Calculated properties

| formula | space group | system | functional | remark | electron effective mass [m_0] | lab value |
|---|---|---|---|---|---|---|
| Cd3Zn2S3Se2 | R3m | -3% uniaxial strain along [1-100] | PBEsol | - | 0.10 | - |
| In3AlP3As | P3m1 | uniaxial strain ∥ [0001]: -0.75% | PBEsol | - | 0.07 | - |
| GaS | - | two-dimensional crystal | r2SCAN | - | 0.51 | - |
| MgSnZn2O4 | P-42m | at 12 gigapascals | rev-vdW-DF2 | - | 0.40 | - |
| CsAuAgCl3 | Ama2 | - | PBE | - | 0.99 | - |
| CdSnO3 | R32 | - | PBE | - | 0.15 | - |
| rock-salt CsH | Fm-3m | - | r2SCAN | - | 0.47 | - |
| Si2GeO6 | C222 | +1.6% strain along [100], no Poisson relaxation | PBE | - | 0.54 | - |
| BaSr2Cl6 | P-6 | -1.5% biaxial strain in the (0001) plane | PBEsol | - | 0.56 | - |
| LiYSe2 | R-3m | - | revTPSS | - | 0.40 | - |
| Ag2PbO2 | C2/c | +1.5% equibiaxial strain in (001) | PBE | - | 0.62 | - |
| 4H-SiC | - | -0.5% equibiaxial strain in (10-10) | GFN1-xTB (tight binding) | doubtful | 0.54 | unstrained SiC (4H, P63mc): electron mass = 0.4 m_e (per valley with 3 valleys, used for Richardson constant on (0001)) |